Computed values

| compound | symmetry | case | theory | result | observed |
|---|---|---|---|---|---|
| Al2In2PNSb2 | P3m1, trigonal | periodic 1/1 multilayer | DFT-PBE | density ρ 4.678 g/cm³; average nearest-neighbor distance ⟨d_NN⟩ 2.350 angstrom; cell parameter a 4.148 angstrom; lattice constant c 13.63 angstrom; ⟨d_NN⟩ for N 1.870 angstrom; ⟨d_NN⟩ for P 2.383 angstrom | - |
| Ga2In2P2SbAs | Pmm2, orthorhombic | periodic 2/2 multilayer | DFT-PBE | density ρ 4.907 g/cm³; average nearest-neighbor distance ⟨d_NN⟩ 2.523 angstrom; cell parameter a 4.182 angstrom; lattice parameter b 4.235 angstrom; lattice constant c 23.99 angstrom; average distance from As to its 4 nearest neighbors 2.583 angstrom | - |
| BiAg2Li4Sb | P-4m2, tetragonal | periodic 3/3 multilayer | DFT-r2SCAN | density ρ 6.357 g/cm³; average nearest-neighbor distance ⟨d_NN⟩ 2.886 angstrom; cell parameter a 4.748 angstrom; lattice constant c 19.96 angstrom; average distance from Bi to its 8 nearest neighbors 2.932 angstrom; average distance from Sb to its 8 nearest neighbors 2.866 angstrom | - |
| PbSnSSe | P3m1, trigonal | periodic 2/2 multilayer | DFT-PBEsol | density ρ 6.758 g/cm³; average nearest-neighbor distance ⟨d_NN⟩ 2.857 angstrom; cell parameter a 4.073 angstrom; lattice constant c 14.95 angstrom; average distance from Pb to its 6 nearest neighbors 3.040 angstrom; average distance from Sn to its 6 nearest neighbors 2.981 angstrom | - |
| Cu2NiCoTi4 | P4mm, tetragonal | periodic 1/1 multilayer | DFT-PBE | density ρ 6.467 g/cm³; average nearest-neighbor distance ⟨d_NN⟩ 2.556 angstrom; cell parameter a 3.081 angstrom; lattice constant c 11.79 angstrom; average distance from Co to its 14 nearest neighbors 2.759 angstrom; average distance from Ni to its 14 nearest neighbors 2.764 angstrom | - |
| ZnGeAsP | P-4, tetragonal | periodic 2/2 multilayer | DFT-r2SCAN | density ρ 4.783 g/cm³; average nearest-neighbor distance ⟨d_NN⟩ 2.383 angstrom; cell parameter a 5.557 angstrom; lattice constant c 10.97 angstrom; average distance from P to its 4 nearest neighbors 2.364 angstrom; average distance from As to its 4 nearest neighbors 2.430 angstrom | - |
| CaBrCl | P21212, orthorhombic | periodic 2/2 multilayer | DFT-r2SCAN | density ρ 2.810 g/cm³; average nearest-neighbor distance ⟨d_NN⟩ 2.781 angstrom; cell parameter a 6.426 angstrom; lattice parameter b 6.712 angstrom; lattice constant c 8.519 angstrom; average distance from Cl to its 3 nearest neighbors 2.777 angstrom | - |
| HfZrSeTe3 | P3m1 | 2 + 2 superlattice | PBE+D3(BJ) | density ρ 7.392 g/cm³; average nearest-neighbor distance ⟨d_NN⟩ 2.811 angstrom; cell parameter a 3.830 angstrom; lattice constant c 25.87 angstrom; average distance from Zr to its 6 nearest neighbors 2.839 angstrom; average distance from Hf to its 6 nearest neighbors 2.819 angstrom | - |
| PdNi | P4/nmm, tetragonal | periodic 4/4 multilayer | DFT-PBE | density ρ 10.40 g/cm³; average nearest-neighbor distance ⟨d_NN⟩ 2.556 angstrom; cell parameter a 2.698 angstrom; lattice constant c 14.48 angstrom; average distance from Pd to its 12 nearest neighbors 2.747 angstrom; average distance from Ni to its 12 nearest neighbors 2.565 angstrom | - |
| YAgTe2 | I-42d, tetragonal | - | DFT (LDA) | density ρ 5.497 g/cm³; average nearest-neighbor distance ⟨d_NN⟩ 2.772 angstrom; cell parameter a 6.401 angstrom; lattice constant c 13.33 angstrom; average distance from Y to its 4 nearest neighbors 2.895 angstrom | YAgTe2 (trigonal, CuScS2 type, P3m1): density = 6.6 g/cm³ (X-ray) |
| HfZr | P-3m1 | 2 + 2 superlattice | DFT-PBE | density ρ 9.768 g/cm³; average nearest-neighbor distance ⟨d_NN⟩ 3.143 angstrom; cell parameter a 3.214 angstrom; lattice constant c 10.25 angstrom; average distance from Hf to its 12 nearest neighbors 3.179 angstrom; average distance from Zr to its 12 nearest neighbors 3.199 angstrom | - |
| ZrHfSeSTe2 | Pm, monoclinic | periodic 1/1 multilayer | PBE+D3(BJ) | density ρ 6.811 g/cm³; average nearest-neighbor distance ⟨d_NN⟩ 2.689 angstrom; cell parameter a 6.527 angstrom; lattice parameter b 3.771 angstrom; lattice constant c 12.60 angstrom; angle between the a and c axes of the conventional cell 90.02 deg | - |